Simulation summary

Task: estimate the transition-state theory on optB88-vdW//r2SCAN+rVV10 (no better than guessing on published processes) result for the initial uptake of HfCl4 after the inhibitor acetic acid (100 Pa; a layer with a one-molecule gap in each cell wherever it stays) on bare W(110) versus amorphous SiO2 with 4.1 OH per nm² (precursor at 10 Pa) (remark: r2SCAN+rVV10 missed its lab check on sticking probabilities; first steps on ideal surfaces, not a film's selectivity; one patch of a glass that a learned potential made; the limits are for a further step that takes 1 s or no time; the slab has a lower form; this approach missed its lab check on selectivity; uptake on SiO2 may be too low; uptake on W(110) may be too low).
Answer: lower limit of log10 of the uptake rate on W(110) over that on SiO2 (150 °C) -25.3 and upper limit of log10 of the uptake rate on W(110) over that on SiO2 (150 °C) -15.5